Simulation summary

When cubic Cs₂KYBr₆ in Fm-3m (+3.6% biaxial strain in the (001) plane) is calculated with evGW0+BSE, the binding energy of the lowest zero-momentum exciton is 1.495 eV, the excitation energy of the lowest-lying bright excitonic state is 5.656 eV and the BSE refractive index at 589 nm is 1.711. When tetragonal CClN in I4mm (at 4 GPa) is calculated with HSE06+BSE, the binding energy of the lowest zero-momentum exciton is 2.101 eV, the excitation energy of the lowest-lying bright excitonic state is 5.307 eV and the BSE refractive index at 589 nm is 1.782. When rhombohedral Si₃H₁₂AlN in R3m is calculated with G0W0+BSE, the binding energy of the lowest zero-momentum exciton is 1.035 eV, the excitation energy of the lowest-lying bright excitonic state is 6.502 eV and the BSE refractive index at 589 nm is 1.736. When monoclinic LiCN in Cc (at 0.5 GPa) is calculated with HSE06+BSE, the binding energy of the lowest zero-momentum exciton is 2.582 eV, the excitation energy of the lowest-lying bright excitonic state is 4.122 eV and the BSE refractive index at 589 nm is 1.643. We ran HSE06+BSE on monoclinic MgZn₂Cl₆ in C2/m and found that its binding energy of the lowest zero-momentum exciton is 1.035 eV and its BSE refractive index at 589 nm is 1.961. We ran HSE06+BSE on monoclinic C₇H₅P in Pc and found that its binding energy of the lowest zero-momentum exciton is 1.739 eV and its excitation energy of the lowest-lying bright excitonic state is 2.828 eV. We ran HSE06+BSE on monoclinic Sr₂YTaO₆ in P2₁/c (at 8 GPa) and found that its binding energy of the lowest zero-momentum exciton is 0.735 eV, its excitation energy of the lowest-lying bright excitonic state is 5.075 eV and its BSE refractive index at 589 nm is 2.114. When trigonal BaBe₂MgB₂O₆F₂ in P-3 is calculated with HSE06+BSE, the binding energy of the lowest zero-momentum exciton is 1.812 eV, the excitation energy of the lowest-lying bright excitonic state is 6.889 eV and the BSE refractive index at 589 nm is 1.692. When C2F4 in P21/c (at 2 GPa) is calculated with G0W0+BSE, the binding energy of the lowest zero-momentum exciton is 3.886 eV, the excitation energy of the lowest-lying bright excitonic state is 6.832 eV and the BSE refractive index at 589 nm is 1.476. We ran HSE06+BSE on triclinic ZnAs₂F₁₂ in P-1 (at 4.5 GPa) and found that its binding energy of the lowest zero-momentum exciton is 2.412 eV, its excitation energy of the lowest-lying bright excitonic state is 5.474 eV and its BSE refractive index at 589 nm is 1.582. When monoclinic YLuSi₂O₇ in C2 (on the lattice of YLuGe2O7) is calculated with HSE06+BSE (remark: doubtful), the binding energy of the lowest zero-momentum exciton is 0.840 eV, the excitation energy of the lowest-lying bright excitonic state is 5.454 eV and the BSE refractive index at 589 nm is 1.840. When CaTiGe2O7 in C2 (+0.5% biaxial strain in the (001) plane) is calculated with HSE06+BSE, the binding energy of the lowest zero-momentum exciton is 1.175 eV, the excitation energy of the lowest-lying bright excitonic state is 3.920 eV and the BSE refractive index at 589 nm is 2.102. We ran G0W0+BSE on Cl in Cmce (+1.5% uniaxial strain along [100]) (remark: doubtful: the cell may not be fully relaxed) and found that its binding energy of the lowest zero-momentum exciton is 3.427 eV, its excitation energy of the lowest-lying bright excitonic state is 5.908 eV and its BSE refractive index at 589 nm is 1.606. We ran HSE06+BSE on C7H5F2NO in P21 and found that its binding energy of the lowest zero-momentum exciton is 2.491 eV and its excitation energy of the lowest-lying bright excitonic state is 3.799 eV. We ran G0W0+BSE on C6H8N2 in P21/c and found that its binding energy of the lowest zero-momentum exciton is 2.580 eV and its BSE refractive index at 589 nm is 1.721. When CH3F2NOS in P-1 (at 2 GPa) is calculated with HSE06+BSE, the binding energy of the lowest zero-momentum exciton is 2.815 eV, the excitation energy of the lowest-lying bright excitonic state is 4.718 eV and the BSE refractive index at 589 nm is 1.662.